{"compound": "molybdenum disilicide", "space_group": "I4/mmm, no. 139", "system": "vacancy-mediated Si self-diffusion jump, 2.58 Å hop along (0, 0, 0.33) in fractional coordinates", "method": "r2SCAN", "remark": "not checked against measurements", "migration barrier [eV]": 1.35}
{"compound": "tantalum", "space_group": "Im-3m, no. 229", "system": "hop of a single Ni impurity into an adjacent Ta vacancy, 2.86 Å hop along (0.5, 0.5, 0.5) in fractional coordinates", "method": "RPBE", "remark": "not checked against measurements", "migration barrier [eV]": 0.82}
{"compound": "silver", "space_group": "Fm-3m, no. 225", "system": "hop of a single Fe impurity into an adjacent Ag vacancy, 2.9 Å hop along (0, 0.5, 0.5) in fractional coordinates", "method": "PBEsol", "remark": "not checked against measurements", "migration barrier [eV]": 0.71}
{"compound": "AlCu3", "space_group": "Pmmn, no. 59", "system": "vacancy-mediated Cu self-diffusion jump, hop between symmetry-related 4e Cu sites 2.56 Å apart, Δr = (-0.5, 0, -0.33) in crystal coordinates, a < b setting", "method": "PBEsol", "remark": "not checked against measurements", "migration barrier [eV]": 0.84}
{"compound": "PtAl", "space_group": "P213", "system": "jump of one host Al atom into a neighboring Al vacancy, 3.02 Å jump with fractional vector -0.19, 0.31, 0.5", "method": "PBEsol", "remark": "not checked against measurements", "migration barrier [eV]": 1.07}
{"compound": "ruthenium", "space_group": "P63/mmc, no. 194", "system": "hop of a single In impurity into an adjacent Ru vacancy, 2.64 Å hop along (0.33, 0.67, 0.5) in fractional coordinates", "method": "r2SCAN", "remark": "not checked against measurements", "migration barrier [eV]": 0.89}
{"compound": "gold", "space_group": "Fm-3m, no. 225", "system": "hop of a single Mn impurity into an adjacent Au vacancy, 2.92 Å hop along (0, 0.5, 0.5) in fractional coordinates", "method": "RPBE", "remark": "not checked against measurements", "migration barrier [eV]": 0.55}
{"compound": "TiAl2", "space_group": "Cmmm, no. 65", "system": "vacancy-mediated Ti self-diffusion jump, initial and final sites 3.92 Å apart, fractional Δr = (1, 0, 0), lattice parameter a smaller than b", "method": "r2SCAN", "remark": "not checked against measurements", "migration barrier [eV]": 5.40}